Within SevenNet-l3i5 (machine-learned potential), cubic HfRuFeGa (F-43m, #216) is found to have a longitudinal sound velocity v_l (polycrystalline) of 4.039 km s⁻¹, an aggregate shear-wave velocity V_S of 1.675 km s⁻¹ and a Debye temperature from elastic wave velocities of 230.4 K. Within HISS, Fr3Y2LuS6 (C2/m) is found to have a longitudinal sound velocity v_l (polycrystalline) of 3.854 km s⁻¹, an aggregate shear-wave velocity V_S of 2.233 km s⁻¹ and a Debye temperature from elastic wave velocities of 239.6 K. A sheet of FeCoTe4 (P2/m) (1 layer) was studied in r2SCAN+rVV10, where its cleaving energy equals 0.52 J/m^2. Within LDA, a neutral Sc vacancy defect (site 2 of 3) in orthorhombic Sc5BiSe4 (Immm, #71) (30-atom supercell, referenced to the pure elements) (remark: doubtful: it includes the strain energy of another functional's geometry) is found to have a formation enthalpy of 1.35 eV.